Calculated properties

formula	case	theory	remark	stable charge state q at EF = EV (amorphous La₂O₃) [e]	defect charge state with the Fermi level at the conduction band edge of amorphous La₂O₃ [e]
hydrogen interstitial near the heterointerface of an amorphous La₂O₃ film on amorphous HfO₂	site in a-HfO₂ at 3.8 Å from interface no. 1, bound to 1 O in the +1 state and to 2 Hf plus 2 La in the -1 state	DFT-HSE06	one site in one model; shallow levels aren't counted; its depth differs with its charge	1	-1
oxygen interstitial near the heterointerface of an amorphous La₂O₃ film on amorphous SiO₂	3.2 Å from interface 1 in a-La₂O₃, coordinated by 4 La and 1 O in the +2 charge state and by 4 La in the -2 charge state	HISS	one site in one model; shallow levels aren't counted; includes a wider rearrangement of the stack; the defect moves or rebonds away from this site; its depth differs with its charge	2	-2